DFT results

According to PBEsol, P42/nmc tetragonal HfO2 containing 3.12% magnesium and 6.25% niobium on the metal sites (zero pressure, one Hf29Nb2MgO64 SQS) (remark: not checked against measurements) has a calculated band gap E_g (counting any defect levels) of 3.41 eV.
According to HSE06 on r²SCAN+rVV10 geometries, Pca2₁ HfO2 with 6.25% Ce on the cation sites ((001) layer under equibiaxial strain of +3%, one Hf30Ce2O64 special quasi-random cell, domain-wall-free switching through Pbcm with oxygen displaced across the cation layers) has a calculated band gap E_g (at the transition state) of 3.34 eV.
According to LDA, Pca2₁ HfO2 with 6.25% Ca on cation sites, compensated by vacancies on 3.12% of O sites (coherent with the (111) plane of the polar phase at +2% biaxial strain, in its own most stable orientation, one SQS supercell (Hf30Ca2O62)) (remark: not checked against measurements) has a calculated band gap E_g (counting any defect levels) of 3.63 eV.
According to r²SCAN+rVV10, zinc blende AlN with In on 16.7% of the cation sites and Gd on 16.7% of the cation sites (stress-free, one quasi-random Al32In8Gd8N48 cell) (remark: the same calculation in HSE06 missed its lab check; 4f levels left out) has a calculated band gap E_g (counting any defect levels) of 2.55 eV.
At the DD-PBE0 on r²SCAN+rVV10 geometries level, rocksalt ZnO with 1 Zn replaced by Be in a supercell of 16 formula units (unstressed R3m structure) (remark: not checked against measurements) shows a calculated band gap E_g of 3.01 eV.
At the HSE06 on r²SCAN+rVV10 geometries level, the nonpolar orthorhombic Pbcn polymorph of HfO2 at an Sn cation fraction of 6.25% (coherent with the (001) plane of the polar phase at +2% biaxial strain, in its own most stable orientation, one SQS supercell (Hf30Sn2O64)) (remark: not checked against measurements) shows a calculated band gap E_g (counting any defect levels) of 5.51 eV.
At the HSE06 on r²SCAN+rVV10 geometries level, rock salt ZnO with La on 4.17% of the cation sites and compensating vacancies on 2.08% of the cation sites (stress-free, one quasi-random Zn45La2O48 cell) (remark: this method missed its lab check) shows a calculated band gap E_g (counting any defect levels) of 2.94 eV.
According to HSE06 on r²SCAN+rVV10 geometries, Bi/F co-substituted anatase TiO2 with 1 Bi on the Ti sublattice and 1 F on the O sublattice per 16 f.u. (energetically preferred among sampled configurations, mechanically free, P1 structure) (remark: not checked against measurements; functionals give different space groups) has a calculated band gap E_g of 2.61 eV.
According to r²SCAN+rVV10, perovskite CaTiO3 with 2 Bi for Ca and 2 Sc for Ti in 8 formula units (one quasi-random cell, stress-free, space group P1) (remark: not checked against measurements) has a calculated band gap E_g of 2.41 eV.
According to HSE06 on r²SCAN+rVV10 geometries, Mg+Sn co-substituted GaN in the zinc blende structure (cation site fractions: Mg 12.5%, Sn 12.5%) (zero pressure, one Ga36Mg6Sn6N48 SQS) (remark: this method missed its lab check) has a calculated band gap E_g (counting any defect levels) of 2.27 eV.
According to rev-vdW-DF2, R-type (parallel) bilayer GaS with the stacking sequence AbbA BccB (strain: +2% biaxial, stacking order: bottom → top, anions: uppercase) (remark: not checked against measurements) has a calculated band gap E_g of 1.59 eV.
According to LDA, antipolar orthorhombic (Pbca) ZrO2 with La on 3.12% of the cation sites and H on 1.56% of the anion sites (stress-free, one quasi-random Zr31LaO63H cell) (remark: not checked against measurements) has a calculated band gap E_g (counting any defect levels) of 3.72 eV.